Simulation summary

Q: What does r²SCAN+rVV10 give for La2Te5 (Cmcm)?
A: The energy of formation is -1.42 eV per atom.

Q: What does r2SCAN give for Ti2SnO6 (P42/mnm)?
A: The energy of formation is -2.80 eV per atom.

Task: estimate the r²SCAN+U result for Cu2FeO2(BO3) (P21/c).
Answer: energy of formation -1.57 eV per atom

Q: What does r2SCAN give for CaV3O7 (Pnma)?
A: The energy of formation is -2.83 eV per atom.

Task: estimate the r2SCAN result for Ni<sub>4</sub>Sn<sub>2</sub>Sr (#140).
Answer: energy of formation -0.29 eV per atom

Task: estimate the r2SCAN result for AsCaNi<sub>2</sub>Sn (#107).
Answer: energy of formation -0.55 eV per atom

Task: estimate the r2SCAN result for Ca<sub>3</sub>Cr<sub>2</sub>LaO<sub>12</sub>Ti<sub>2</sub> (#6).
Answer: energy of formation -3.19 eV per atom

Q: What does PBEsol give for La16Al13 (P-62m)?
A: The energy of formation is -0.35 eV per atom.